Simulation summary

- 2-MnP$_{4}$ (P$\bar{1}$, triclinic): r2SCAN + spin-orbit coupling electronic band gap at the r2SCAN+SOC level 0.54 eV; vs observed: MnP4 (monoclinic 8-layer (8L), C2/c): band gap 0.28 eV (single crystal, thermal gap, twice the resistivity activation energy, resistivity vs temperature)
- C$_{6}$H$_{7}$Br$_{2}$NO (P2$_{1}$/c, monoclinic): r2SCAN + spin-orbit coupling electronic band gap at the r2SCAN+SOC level 4.07 eV